DFT results

[HSE06+D3] GaAlTe2 in #186: net moment = 0.00 μB/atom
[r²SCAN] Mo23Rh4Al3 in P4/nmm: density = 9.84 g/cm³, energy above competing phases = 49 meV/atom, cohesive energy = 5.60 eV/atom, states at Fermi level = 0.58 per eV per atom
[r²SCAN] HfAl in P4/mmm: calculated band gap = 0.00 eV
[r²SCAN] YAlO3(11-20) in #185: semilocal electron affinity = 1.41 eV, semilocal ionisation energy = 6.11 eV
[r²SCAN+rVV10] Ba3Cr4P4 in #139: energy of formation = -0.82 eV/atom
[r²SCAN+D4] NbTeI in C2/m: volume = 29.6 Å³/atom
[r²SCAN+rVV10] ZrBr2 in P-1, (-111) surface: surface energy = 0.28 J/m2
[r²SCAN] MgAl2GeO6 in #146: volume = 9.0 Å³/atom
[r²SCAN+rVV10] Cu2GeI4 in #166: energy of formation = -0.23 eV/atom
[r²SCAN] Sc6Se5S in #12: volume = 20.1 Å³/atom
[r²SCAN] rock-salt HfO: density = 13.70 g/cm³, cohesive energy = 6.71 eV/atom, states at Fermi level = 0.447 per eV per atom
[r²SCAN] MgScZrN3 in #12: bulk modulus = 199 GPa
[r²SCAN] HfBeGe in #194: shear modulus = 112 GPa, Young's modulus = 268 GPa
[r²SCAN+rVV10] Ca3TeO6 in #206, NM calculation: volume = 13.8 Å³/atom
[r²SCAN] Ba2RhPd(10-1) in #8: surface energy = 0.62 J/m2
[r²SCAN] Zr2PO2 in #164: bulk modulus = 179 GPa
[r²SCAN+rVV10] Cd2Sn2SbAs3(001) in #5: surface energy = 0.65 J/m2
[r²SCAN] Re2B3 in #187: energy of formation = -0.41 eV/atom
[r²SCAN] Hf3CO in #160: volume = 14.3 Å³/atom
[r²SCAN] Rh5Ge3 in Pbam, (101) surface: work function = 4.51 eV
[r²SCAN] LiY2CuSe4 in Pmc21: density = 4.86 g/cm³, energy above competing phases = 33 meV/atom, cohesive energy = 4.64 eV/atom
[r²SCAN] KWO3 in #194, neutral missing O atom (VO): change of the net moment by a vacancy = 0.00 μB
[r²SCAN] SrAgScTeO6 in #7: density = 6.15 g/cm³, energy above competing phases = 2 meV/atom, cohesive energy = 4.98 eV/atom
[r²SCAN] BaGeO3 in #4: density = 4.85 g/cm³, energy above competing phases = 20 meV/atom, cohesive energy = 5.37 eV/atom; vs measured: BaGeO3 (hexagonal): density = 4.73 g/cm³